Calculated properties

* InSb (Pa-3), (001) surface, 7.9 Å film: PBEsol ⟨d_NN⟩ 2.793 angstrom, z_max − z_min of the slab's atomic positions 6.637 angstrom, smallest interatomic separation 2.781 angstrom
* RbLuSe2 (R-3m), Cs on the Rb site, 1 in 7: HSEsol calculated width of the largest electronic gap close to E_F 2.859 eV, calculated ε(lowest unoccupied) − ε(highest occupied) 2.859 eV
* TiCo2Be (Fm-3m), (110) surface, 3.9 Å film: PBE specific surface energy 2.3 J m-2
* SnGe2Bi3Sb3Se12, two-dimensional (2D) nanosheet: revPBE (remark: doubtful: it includes the strain energy of another functional's geometry) formation enthalpy -0.3 eV atom⁻¹